Calculated properties

formula, symmetry, system, functional, result
La2Pt4AuSi3, "P-4m2, no. 115", recoil-free γ-ray resonance absorption by gold-197, r2SCAN, quadrupole splitting (Au) 1.44 mm/s; field gradient Vzz (Au) 13.6 ×10²¹ V/m²; field gradient's asymmetry (Au) 0.00
V3NiP4, "Pm, no. 6", -, r²SCAN+SOC, magnetic anisotropy constant 0.0006 MJ/m³; magnetic anisotropy energy 0.0001 meV per magnetic atom